DFT results

According to PBE+D3(BJ), ordered GaSe0.5S0.5 (R3m, rhombohedral) (at 1.5 GPa) has a volume change of -4.108 %.